Simulation summary

Sr3PO4N [Fmm2], compare: mixture
functional: GGA-PBEsol
Eg (PBEsol): 3.83 eV

Er3Pt2 [P-3m1], compare: mixture
functional: GGA-PBEsol
remark: 4f levels left out
Eg (PBEsol): 0.00 eV

BaAu5 [P6/mmm], compare: elements
functional: GGA-PBEsol
Eg (PBEsol): 0.00 eV
measured: band gap = 0 eV (a metal, no gap)